First-principles data

1. PbMgO$_{3}$ (R3c): r²SCAN averaged Pb self-IFC 318 N/m, averaged Mg self-IFC 160 N/m, averaged O self-IFC 174 N/m